{"formula": "AgCuHgSiTe4", "sg": "No. 82", "case": "temperature: 300", "xc": "derived from AMSET without the carriers' screening of phonons (r2SCAN's bands fitted to HSE06's, with spin-orbit coupling), and from the phonons' Boltzmann equation (r2SCAN)", "dimensionless figure of merit at 600 K, optimized over hole concentration, with the phonon thermal conductivity scaled from 300 K": 1.14}